Computed values

Calculations on Mo2WS3Se3 (Cm) with r2SCAN+D3(BJ) yield a mean spacing of the layers of 6.375 Å.
With DFT-PBE, we obtain for P_Se (site 3 of 3) in ordered HfSe0.75Te1.25 (P3m1) (16.7% P-doped) a density of states within about 0.4 eV of the Fermi level of 0.299 states/eV per atom.
With HSE06@PBE, we obtain for InRbS2(110) surface (I-42d) (10.4-Å-thick slab) a calculated band gap of 3.12 eV.
With SCAN, we obtain for a sheet of Sb2OS2 (C2/m) (1 layer) an ionization potential of 5.56 eV.
With DFT (LDA), we obtain for Ni3Co2Fe3 (P-4m2) (remark: doubtful: it includes the strain energy of another functional's geometry) an energy of formation of 0.00 eV per atom.
With DFT-PBEsol, we obtain for the (111) surface of diamond cubic Si (Fd-3m) (15.7 Å film, hydrogen-capped) a surface energy relative to the bulk and H2 molecules of 0.164 J/m².
Calculations on Zn4CoO5 (Immm) with LAK (remark: doubtful) yield a density of states within about 0.4 eV of the Fermi level of 0.213 states/eV per atom and a spin polarisation near the Fermi level of -99.30 %.
Calculations on α-quartz germanium(IV) oxide(0001) surface (7.5-Å-thick slab) with SevenNet-0 (machine-learned potential) yield a surface energy of 0.80 J/m².
Calculations on As_Se in WTaS3Se (P3m1) (1 of 4 replaced) with r2SCAN+D3(BJ) yield a lattice constant a of 3.288 Å, a lattice constant c of 12.39 Å, a mean distance from the doped site to its 3 nearest neighbours of 2.545 Å and a change in volume per atom of 0.192 %.
Calculations on the (010) surface of GeSiO4 (Cmmm) (9.2 Å film) with PBE0@PBE yield an electron affinity of 4.59 eV.
With DFT (LDA), we obtain for CCOC(100) surface (I4/mmm) (3.8-Å-thick slab) a surface energy of 0.81 J/m².
Calculations on Sr4Al3GaSi4H4 (P3m1) with DFT (LDA) (remark: doubtful: the gap is so narrow that the bands may be inverted) yield a hole mass (harmonic mean over directions) of 0.779 m_e.